At the DFT-HSE06 level, tetragonal NbO (space group P4/nmm, #129) shows a theoretical band gap of 0.00 eV. Experiment gives NbO (NaCl type, Pm-3m) a band gap of 0 eV (a metal, no gap). At the DFT-r2SCAN level, trigonal TiCdTeO$_{6}$ (space group P$\bar{3}$1m, #162) shows a theoretical band gap of 0.00 eV.